Simulation summary

transition-state theory on r2SCAN+rVV10 (no better than guessing on published processes) run on clean Cu(111) surface versus an a-SiO2 surface with 4.1 OH groups per nm², initial uptake of RuO4 after the inhibitor trimethoxy(phenyl)silane (100 Pa; a layer with a one-molecule gap in each cell wherever it stays), partial pressure of the precursor: 10 Pa (remark: this method missed its lab check on sticking probabilities; first steps on ideal surfaces, not a film's selectivity; one patch of a glass that a learned potential made; the limits are for a further step that takes 1 s or no time; the slab has a lower form; this approach missed its lab check on selectivity; uptake on Cu(111) may be too high) finished: lower bound on the orders of magnitude by which uptake is faster on Cu(111) than on SiO2 at 150 °C = 11.3, lower bound on the orders of magnitude by which uptake is faster on Cu(111) than on SiO2 at 250 °C = 10.0, lower bound on the orders of magnitude by which uptake is faster on Cu(111) than on SiO2 at 350 °C = 9.1, log10(uptake rate on Cu(111) / uptake rate on SiO2) at 150 °C, upper limit = 23.4, log10(uptake rate on Cu(111) / uptake rate on SiO2) at 250 °C, upper limit = 22.0, log10(uptake rate on Cu(111) / uptake rate on SiO2) at 350 °C, upper limit = 21.1